{"formula": "initially bare Si(100), with buckled dimers (p(2×2)), then modified (added HBr: 1.7 per nm²)", "case": "recoil ejection of SiBr from the surface, kick along the outward normal to the group SiBr as a whole, which has 3 Si-Si bonds to the surface and whose Si lies 2.08 Å below the highest atom, 1.18 nm² cell at 0 K", "xc": "PBEsol on r²SCAN geometries", "remark": "the same calculation in r2SCAN missed its lab check on differences between elements' cohesive energies", "frozen-atom removal energy (to take neutral SiBr far away with every atom frozen) [eV]": 6.34}